- bond scission in Mo(NH3)I3* to give MoI3* and NH3* on a β-Mo2N(001) slab terminated by Mo and N atoms: harmonic transition-state theory on RPBE//rev-vdW-DF2 (remark: the program warned about an electronic state; no saddle, as the path falls straight to the products; further bonds break past the saddle) log10 of the reverse reaction rate per site in s⁻¹ at unit coverages and 300 °C 9.2
- the reaction Ir(cyclo[CCHCHCHCH])(CO)2* → Ir(CO)2* + cyclo[CCHCHCHCH]* on Ir(100): harmonic transition-state theory on optB88-vdW//rev-vdW-DF2 (remark: the same calculation in rev-vdW-DF2 missed its lab check on barriers) log10 of the reverse reaction rate per site in s⁻¹ at unit coverages and 300 °C 10.0
- surface reaction SiH4* → SiH3* + H* over Mo(110) in the presence of 2.3 adsorbed acac groups per nm², 1.75 nm² cell, acac: acetylacetonate: harmonic transition-state theory on optB88-vdW//rev-vdW-DF2 (remark: the same calculation in rev-vdW-DF2 missed its lab check on clean surfaces' barriers; the layer has a lower arrangement that the search missed; no saddle, as the path falls straight to the products) log10 of the reverse reaction rate per site in s⁻¹ at unit coverages and 300 °C 10.9, common logarithm of the reaction probability per surface collision from the gas phase at 300 °C, layer blocking not included 0.0
- reaction Ni(CH2CHCH)(Cp)* → Ni(Cp)* + CH2CHCH* on Ni/Si-terminated NiSi(010) (axes b < a < c): harmonic transition-state theory on RPBE//rev-vdW-DF2 log10 of the reverse reaction rate per site in s⁻¹ at unit coverages and 300 °C 0.7
- the reaction Rh(EtCp)(cod)* + O* → Rh(EtCp)* + cyclo[CH(O)CH2CH2CHCHCH2CH2CH]* on Rh(100), cod: 1,5-cyclooctadiene: harmonic transition-state theory on optB88-vdW//rev-vdW-DF2 (remark: the same calculation in rev-vdW-DF2 missed its lab check on barriers; only an estimate, as no saddle converged) log10 of the reverse reaction rate per site in s⁻¹ at unit coverages and 300 °C -28.0
- the reaction TiCp(NH)Cl3* → TiCpCl3* + NH* on N/Ti-terminated TiN(100): harmonic transition-state theory on optB88-vdW//rev-vdW-DF2 (remark: the same calculation in rev-vdW-DF2 missed its lab check on barriers; an adsorbed state has a lower form, perhaps behind a barrier) log10 of the reverse reaction rate per site in s⁻¹ at unit coverages and 300 °C 7.1
- C-N bond scission in adsorbed CN to give C* + N* on Si/Ti-terminated Ti5Si3(0001): harmonic transition-state theory on rev-vdW-DF2 (remark: this method missed its lab check on barriers; the program warned about an electronic state; an adsorbed atom has sunk below the surface) log10 of the reverse reaction rate per site in s⁻¹ at unit coverages and 300 °C -45.7
- reaction Ru(PhEt)(chd)* + O* → Ru(PhEt)* + cyclo[CH(O)CH2CH2CHCHCH]* on Ru(10-11), PhEt: ethylbenzene, chd: 1,3-cyclohexadiene: harmonic transition-state theory on RPBE//rev-vdW-DF2 (remark: a lower path, on which other bonds change too, may exist; the path's real top is probably higher; only an estimate, as no saddle converged) log10 of the reverse reaction rate per site in s⁻¹ at unit coverages and 300 °C -41.7